Calculated properties

Zr2IrPt3Si4 (P-4m2) | PET-OMat-S (machine-learned potential) | lowest optical phonon at the zone centre (negative if imaginary) 62.38 cm⁻¹
Fe$_4$CoAl$_2$ (R$\bar{3}$m) | EAM (force field) | lowest optical phonon at the zone centre (negative if imaginary) 150.1 cm⁻¹
W$_2$CoPt$_9$ (P4/mmm) | EAM (force field) | lowest optical phonon at the zone centre (negative if imaginary) 47.29 cm⁻¹
MgZn$_2$O$_3$ (I$\bar{4}$m2) | PBEsol | lowest optical phonon at the zone centre (negative if imaginary) 115.6 cm⁻¹ | mean electronic relative permittivity 4.221 | long-wavelength refractive index (mean over directions) 2.055
Co5Pt6 (Immm) | PBEsol | lowest optical phonon at the zone centre (negative if imaginary) 64.81 cm⁻¹
BaDyO6I (P312) | SevenNet-0 (machine-learned potential) | lowest optical phonon at the zone centre (negative if imaginary) 60.24 cm⁻¹
HfMnRhNi (P$\bar{4}$2m) | PET-OMat-S (machine-learned potential) | lowest optical phonon at the zone centre (negative if imaginary) -43.80 cm⁻¹
Ir2HgGa (Fm-3m) | vdW-DF-cx | lowest optical phonon at the zone centre (negative if imaginary) 112.3 cm⁻¹
Ag$_2$Au$_2$Sn (P3m1) | PET-MAD-S 1.6 (machine-learned potential) | lowest optical phonon at the zone centre (negative if imaginary) 33.10 cm⁻¹
AgCuCoSn (Pmmm) | PET-OMat-S (machine-learned potential) | lowest optical phonon at the zone centre (negative if imaginary) 70.83 cm⁻¹
C$_{18}$H$_{10}$F$_2$N$_2$O$_4$ (P$\bar{1}$), 1 GPa | rVV10 | lowest optical phonon at the zone centre (negative if imaginary) 64.84 cm⁻¹
La$_3$Mn$_2$N$_3$P$_2$ (I4/mmm) | MACE-MPA-0 (machine-learned potential) | lowest optical phonon at the zone centre (negative if imaginary) 77.64 cm⁻¹
Ca$_2$MgHg$_4$Ga$_3$ (P$\bar{4}$m2) | PBEsol | lowest optical phonon at the zone centre (negative if imaginary) 30.38 cm⁻¹
Be$_8$ZrTa$_3$ (Fmmm) | PET-OMat-S (machine-learned potential) | lowest optical phonon at the zone centre (negative if imaginary) 49.42 cm⁻¹
CsRbK2Cl4 (P2/m) | PBEsol | lowest optical phonon at the zone centre (negative if imaginary) 42.12 cm⁻¹ | mean electronic relative permittivity 2.433 | onset of strong absorption (10 per μm) 5.892 eV | reflectance at 589 nm 6.315 % | refractive index at 589 nm 1.671 | extinction coefficient at 589 nm 0.000
C22H8S6 (P-1), at 0.5 GPa | r²SCAN+D3(BJ) | lowest optical phonon at the zone centre (negative if imaginary) 29.71 cm⁻¹